| Formula | Symmetry | Theory | Remark | Formation enthalpy [eV atom⁻¹] | experiment |
|---|---|---|---|---|---|
| Al$_3$Fe | P4$_2$/mnm | PET-OMat-S (machine-learned potential) | - | -0.33 | Al3Fe (C2/m): formation enthalpy -0.293 eV/atom (298 K) |
| PdYAs | Pnma | r²SCAN | - | -1.33 | - |
| BiSb$_3$Te$_3$S$_3$ | Pm | GGA-PBEsol | - | -0.17 | - |
| Al$_3$Fe$_2$Si | Fd$\bar{3}$m | r²SCAN | - | -0.26 | - |
| Ba2SrIn2AsP3 | Cm | r²SCAN | - | -1.00 | - |
| Cd6S2Se3Te | P31m | rSCAN | doubtful: it includes the strain energy of another functional's geometry | -0.72 | - |
| Hf4TiMoSi4 | P4/m | GGA-PBEsol | - | -0.85 | - |
| AuPd$_5$Mg$_4$ | P4/mmm | GGA-PBEsol | - | -0.60 | - |
| MoTi$_3$N$_2$ | C2/m | GGA-PBEsol | - | -1.19 | - |
| Mg$_2$Ge$_2$P$_3$Sb | C2 | SevenNet-l3i5 (machine-learned potential) | - | -0.23 | - |
| V$_2$PtTe$_6$ | C2/m | HSE06+D3(BJ) | doubtful: it includes the strain energy of another functional's geometry | -0.47 | - |
| PdScP | Pnma | PET-MAD-S 1.6 (machine-learned potential) | - | -1.35 | - |
| Ru5Co3 | P3m1 | HSE06 | doubtful: it includes the strain energy of another functional's geometry | 0.13 | - |
| NbLa$_2$MgO$_6$ | R$\bar{3}$ | GGA-PBEsol | - | -3.10 | - |
| YCuSb2 | P4/nmm | r²SCAN | - | -0.71 | - |
| Ca$_2$CdAsBi | Cmc2$_1$ | HSE06 | - | -0.91 | - |